Simulation summary

We ran r²SCAN+SOC on a neutral sulfur vacancy (VS) in ordered Cd0.5Hg0.5S0.5Te0.5 (#24) (32-atom cell, from the pure elements) (remark: doubtful: it includes the strain energy of another functional's geometry) and found that its formation energy is 1.76 eV. We ran DFT-LDA on a neutral indium antisite on the selenium site (InSe) (site 7 of 8) in ordered In0.875Ga0.125Se (#156) (48-atom cell, from the pure elements) (remark: doubtful: it includes the strain energy of another functional's geometry) and found that its formation energy is 2.74 eV. When a neutral nitrogen interstitial (N_i) in In2 N1 Ni6 (#123) (36-atom cell, from the pure elements) is calculated with hybrid DFT (HSE06) (remark: doubtful: it includes the strain energy of another functional's geometry), the formation energy is 2.43 eV. When a neutral Hg vacancy (site 1 of 2) in Hg2Zn5S6Te (R3m) (42-atom cell, from the pure elements) is calculated with DFT (r2SCAN), the formation energy is 1.86 eV. When a neutral barium antisite on the strontium site (BaSr) (next to 6 Ba and 6 Sr) in Ba2 Sr7 (#162) (27-atom cell, Ba-rich) is calculated with DFT (PBEsol), the formation energy is 0.04 eV. We ran DFT (r2SCAN) on a neutral Ti vacancy (10-fold site) in Ti2PtNiSi2 (R3m) (24-atom cell, from the pure elements) and found that its formation energy is 4.79 eV. When a neutral Ti vacancy in Ti2TaAl3 (Cmmm) (36-atom cell, from the pure elements) is calculated with hybrid DFT (HSE06) (remark: doubtful: it includes the strain energy of another functional's geometry), the formation energy is 2.54 eV. We ran DFT (PBEsol) on a neutral germanium vacancy (VGe) in Cu2 Ge1 S2 Te2 Zn1 (#42) (32-atom cell, from the pure elements) and found that its formation energy is 1.27 eV. We ran vdW-DF-C09 on a neutral Pt-on-As antisite in Pt5TlAs (P4/mmm) (28-atom cell, from the pure elements) (remark: doubtful: it includes the strain energy of another functional's geometry) and found that its formation energy is 2.09 eV. When a neutral molybdenum antisite on the chromium site (MoCr) in Cr1 Mn3 Mo2 (#166) (24-atom cell, from the pure elements) is calculated with DFT (PBEsol), the formation energy is 0.73 eV. When a neutral carbon interstitial (C_i) in Al1 C2 Si1 Ti4 (#187) (32-atom cell, from the pure elements) is calculated with vdW-DF-cx (remark: doubtful: it includes the strain energy of another functional's geometry), the formation energy is 1.07 eV. We ran DFT (PBEsol) on a neutral C interstitial in LaAg8Zn4 (C2/m) (26-atom cell, from the pure elements) and found that its formation energy is 2.57 eV. We ran r²SCAN+D4 on a neutral Te vacancy (site 6 of 8) in Cd3Hg4ZnTe8 (Pm) (32-atom cell, from the pure elements) and found that its formation energy is 1.91 eV. We ran DFT-LDA on a neutral B interstitial in Pd2Au (I4/mmm) (27-atom cell, Pd-rich) (remark: doubtful: it includes the strain energy of another functional's geometry) and found that its formation energy is -1.38 eV. When a neutral silicon vacancy (VSi) (site 3 of 6) in ordered Sn0.5Si1.5GeC (#6) (32-atom cell, from the pure elements) is calculated with PET-MAD-S 1.6 (machine-learned potential), the formation energy is 0.87 eV. When a neutral nickel vacancy (VNi) (11-fold site) in La1 Ni4 Pd1 (#65) (36-atom cell, from the pure elements) is calculated with DFT (PBEsol), the formation energy is 0.91 eV.